Calculated properties

- Hf–O bond cleavage in HfF3-OHf(OH)3 (a cluster model of HfO2) by H3PO4 in aqueous solution, 1 M etchant, 3 extra explicit solvent waters, competing path to the lowest found, bond from metal to incoming group forms first: LC-ωPBE-D3(BJ)/SMD//B3LYP-D4 (remark: this method missed its lab check; the metal has fewer neighbors than in many solids, so may react far more easily than its film; the metal may hold too few waters; ωB97M-V's barriers on metals are below measured ones; forms with a further bridge, which can be much lower, were left out) Gibbs energy barrier at 25 °C (largest rise from the reactants or any minimum reached first) 54.5 kJ/mol
- B on W's site in amorphous W39Si23N38, mean over sites: RPBE on r²SCAN geometries (remark: not checked against measurements; a learned potential made the glass; some hops differ from the host atom's; only 1 site gave a value; sites were chosen for an easy hop of the host's atom) binding energy to a neighbouring W vacancy (positive if they attract) 0.23 eV, activation energy of the vacancy hop relative to W's own (barrier difference less binding) -0.18 eV
- a-InGaZnO (In:Ga:Zn = 2:1:3), In atom (bonded to 6 O; to 5 O without the defect; 2.67 Å from the defect) at interstitial H (charge +1; as a hydroxyl; nearest metals Zn at 2.4 Å, In at 2.5 Å, Zn at 2.7 Å, In at 2.7 Å and Ga at 3.0 Å): DFT-r2SCAN (remark: not checked against measurements; a learned potential made the glass; includes a lasting rearrangement of the glass; without the cell's charged background, about 0.2 eV higher per unit of positive charge; with the core hole its sign may differ) initial-state In 1s binding-energy shift (relative to its element's mean in the defect-free film) 0.28 eV, initial-state In 1s binding-energy shift (relative to the same atom without the defect) 0.17 eV
- amorphous In-Ga-Zn oxide (In:Ga:Zn = 3:2:1), In atom (bonded to 6 O at 2.12 to 2.30 Å), defect-free, quenched sample 7: DFT-r2SCAN (remark: such values missed their lab check, which had only other elements; a learned potential made the glass) quadrupole coupling C_Q of ¹¹⁵In 169 MHz, field-gradient asymmetry η 0.37
- amorphous In-Zn-O with In:Zn = 1:1, In atom (bonded to 6 O at 2.10 to 2.35 Å), defect-free quenched configuration #5: HSE06 on r²SCAN geometries (remark: such values missed their lab check, which had only other elements; a learned potential made the glass) quadrupole coupling C_Q of ¹¹⁵In 161 MHz
- unsupported (011) nanosheet comprising 8 cationic layers of orthorhombic Pca21-ZrO2, c as polar axis, peroxo groups on both surfaces from 3 additional O per 38 Å² on each: LDA on r²SCAN+rVV10 geometries (remark: not checked against measurements; includes the effect of the field from its faces' net charge; the bare film is only metastable) energy change from the bare film (per O added as a peroxide, taking up O2, negative if favorable) -0.001 eV
- polar orthorhombic (Pca21) Hf0.5Zr0.5O2 with Gd on 12.5% of the cation sites and compensating vacancies on 3.12% of the O sites, ε = -2% (biaxial), (001) film, Hf14Zr14Gd4O62 SQS supercell, uniform P reversal, oxygen moving across the cation planes via a Pbcm structure: HSE06 on r²SCAN+rVV10 geometries (remark: 4f levels left out) calculated band gap (at the transition state) 4.75 eV
- Si(100)-(2×1), with one H on each dimer atom, C atom (in C7H9Mn; bonded to 3 C and Mn) of the adsorbed product of the step Si-H* + Mn(EtCp)2 → Si-Mn(EtCp)* + EtCpH, coverage 0.85 per nm²: PBEsol ΔSCF on r²SCAN+rVV10 geometries (remark: its lab check passed, but had no case like this; the product may have lower forms) core-level C 1s binding energy (from the vacuum level of the adsorbate-free surface, calibrated to one measured line) 289.67 eV